{"formula": "Cd2Hg3ZnTe6", "sg": "P3m1", "case": "P3m1 order with 10% unlike pairs", "xc": "PBEsol+D3", "remark": "doubtful: it includes the strain energy of another functional's geometry", "total energy with respect to the P3m1 configuration with 20% unlike-atom pairs [meV/atom]": 0.459}